We ran HSE06 on In4Pd5Hf(110) (space group P4/mmm) (4.7-Å-thick slab) and found that its density of states within about 0.2 eV of the Fermi energy is 0.432 states/eV per atom.

We ran MGGAC on NiSrSi3(100) (space group I4mm) (12.4-Å-thick slab) (remark: doubtful) and found that its density of states within about 0.2 eV of the Fermi energy is 0.319 states/eV per atom.

When CoMo2B2(100) (space group Immm) (11.0-Å-thick slab) is calculated with PBEsol, the density of states within about 0.2 eV of the Fermi energy is 0.710 states/eV per atom.

We ran PBEsol on Sn2InLa6 (space group P-62m) and found that its density of states within about 0.2 eV of the Fermi energy is 1.273 states/eV per atom, its isotropic shear modulus μ (Hill approximation) is 14.09 GPa, its polycrystalline Young's modulus (Hill) is 38.49 GPa, its elastic constant C11 is 72.59 GPa, its elastic constant C12 is 43.03 GPa and its elastic constant C13 is 39.25 GPa.

We ran r2SCAN on Zn2AgMg(100) (space group I-4m2) (4.1-Å-thick slab) (remark: doubtful) and found that its density of states within about 0.2 eV of the Fermi energy is 0.299 states/eV per atom.

When a sheet of 1T-TiTe2 (space group P-3m1) (2 layers) is calculated with r2SCAN+D3(BJ), the density of states within about 0.2 eV of the Fermi energy is 0.397 states/eV per atom.

When Cu2AgCo3(11-20) (space group P3m1) (6.4-Å-thick slab) is calculated with HSE06, the density of states within about 0.2 eV of the Fermi energy is 0.232 states/eV per atom and the spin polarization P close to the Fermi level is -12.34 %.

When InAgPd2Sc4 (space group R-3m) is calculated with HSE06, the density of states within about 0.2 eV of the Fermi energy is 0.512 states/eV per atom.

When CuAu (space group Pm-3m) is calculated with PBEsol, the density of states within about 0.2 eV of the Fermi energy is 0.301 states/eV per atom and the Fermi velocity averaged over the Fermi surface is 10.91 10⁵ m/s.

We ran HSE06 on a (10-10) film of Hf2Si (dihafnium silicide) (~12 Å thick, outermost Hf replaced by Zr) and found that its density of states within about 0.2 eV of the Fermi energy is 0.479 states/eV per atom.

When Co3Si (space group Cmcm) is calculated with r2SCAN, the density of states within about 0.2 eV of the Fermi energy is 0.470 states/eV per atom, the spin polarization P close to the Fermi level is -8.76 % and the largest single-site spin moment (m_max) is 1.923 μB.

We ran BEEF-vdW on the (001) surface of HfNbSn (space group I4/mmm) (7.6 Å film) and found that its density of states within about 0.2 eV of the Fermi energy is 0.619 states/eV per atom.

We ran r2SCAN+SOC on ScLa4(101) (space group I4/mmm) (3.6-Å-thick slab) and found that its density of states within about 0.2 eV of the Fermi energy is 3.012 states/eV per atom.

When Cu2BaSi (space group Pmmn) is calculated with PBEsol, the density of states within about 0.2 eV of the Fermi energy is 0.407 states/eV per atom.

When Al3Cu3Ni(11-20) (space group R3m) (6.7-Å-thick slab) is calculated with HSEsol, the density of states within about 0.2 eV of the Fermi energy is 0.313 states/eV per atom.

When the (11-20) surface of PtPdNi2 (space group R-3m) (4.0 Å film) is calculated with PBEsol, the density of states within about 0.2 eV of the Fermi energy is 1.815 states/eV per atom, the spin polarization P close to the Fermi level is -73.97 % and the largest single-site spin moment (m_max) is 0.920 μB.

We ran vdW-DF-C09 on AlCuTi(11-20) (space group P-6m2) (8.4-Å-thick slab) and found that its density of states within about 0.2 eV of the Fermi energy is 1.028 states/eV per atom.

We ran HSE06 on Ga2Ag3Sr(110) (space group C2/m) (12.4-Å-thick slab) and found that its density of states within about 0.2 eV of the Fermi energy is 0.409 states/eV per atom.

We ran r2SCAN on AgW7(010) (space group Cmmm) (4.4-Å-thick slab) and found that its density of states within about 0.2 eV of the Fermi energy is 0.774 states/eV per atom.

We ran r2SCAN+rVV10 on BiCoZr3(100) (space group P2_1/m) (13.5-Å-thick slab) and found that its density of states within about 0.2 eV of the Fermi energy is 0.874 states/eV per atom.

We ran PBEsol on YSc2Pd3 (space group P4/mmm) and found that its density of states within about 0.2 eV of the Fermi energy is 0.655 states/eV per atom, its isotropic shear modulus μ (Hill approximation) is 38.20 GPa, its polycrystalline Young's modulus (Hill) is 103.1 GPa, its elastic constant C11 is 155.7 GPa, its elastic constant C12 is 86.95 GPa and its elastic constant C13 is 93.42 GPa.

When Al5GaCo6(010) (space group Cmmm) (18.0-Å-thick slab) is calculated with LDA, the density of states within about 0.2 eV of the Fermi energy is 0.504 states/eV per atom.

We ran mBEEF on CuSr2(110) (space group I4/mmm) (8.0-Å-thick slab) and found that its density of states within about 0.2 eV of the Fermi energy is 0.987 states/eV per atom.

We ran WC on the (11-20) surface of SrTiSb2 (space group R-3m) (6.2 Å film) and found that its density of states within about 0.2 eV of the Fermi energy is 0.985 states/eV per atom.